{"formula": "Ba₅Ga₅Si (barium gallium silicide)", "sg": "P6̄m2, hexagonal", "case": "tin dopant on a silicon site, 1 out of 4", "xc": "DFT-PBEsol", "remark": "doubtful", "density of states within about 0.4 eV of the Fermi level [states/eV per atom]": 0.418}
{"formula": "RbMo3Se3", "sg": "P63/m", "case": "(0001) surface, 11.2 Å film", "xc": "r²SCAN+D3(BJ)-ATM", "surface energy [J/m²]": 1.04}
{"formula": "Ag₃Pd₂Sn intermetallic", "sg": "C2, monoclinic", "xc": "DFT (r2SCAN)", "mean distance from Pd to its 12 nearest neighbours [Å]": 2.892, "mean distance from Ag to its 12 nearest neighbours [Å]": 2.894}
{"formula": "Mg₆Rh₂Pd intermetallic", "sg": "P3̄m1, trigonal", "xc": "r²SCAN+D3(BJ)", "density of states within about 0.4 eV of the Fermi level [states/eV per atom]": 0.309}
{"formula": "ZnIn₂S₄ (zinc indium sulfide)", "case": "two-dimensional crystal", "xc": "DFT-PBEsol", "remark": "doubtful", "electron affinity [eV]": 4.26}
{"formula": "Na₂PtS₂ (sodium platinum sulfide)", "sg": "Immm, orthorhombic", "case": "(010) surface, 9.9 Å thick film", "xc": "MACE-MPA-0+D3(BJ) (machine-learned potential)", "surface energy [J/m²]": 0.77}
{"formula": "Pd7SnSb2", "sg": "Fmmm", "xc": "SOGGA", "density of states within about 0.4 eV of the Fermi level [states/eV per atom]": 0.363}
{"formula": "CeCo₂Ge₂ (cerium cobalt germanide)", "sg": "I4/mmm, tetragonal", "xc": "SevenNet-0 (machine-learned potential)", "volume [Å³ per atom]": 16.5}
{"formula": "CsKIn2I4", "sg": "P2/m", "case": "neutral In vacancy (site 1 of 2), 32-atom cell", "xc": "N12", "net spin moment of the cell [μB]": 0.932, "largest spin moment on one atom [μB]": 0.053}
{"formula": "Hf₃PtS₈ (hafnium platinum sulfide)", "sg": "P2/m, monoclinic", "case": "two-dimensional crystal, 1 layer thick", "xc": "r²SCAN+D3(BJ)", "ionization potential [eV]": 6.52}
{"formula": "MgMnPd14", "sg": "P4/mmm", "case": "neutral Pd vacancy (site 1 of 5), 32-atom cell", "xc": "DFT (r2SCAN)", "remark": "doubtful", "net spin moment of the cell [μB]": 15.26}
{"formula": "MgAu₂Zn intermetallic", "sg": "Immm, orthorhombic", "xc": "hybrid DFT (HSE06)", "computed band gap [eV]": 0.00}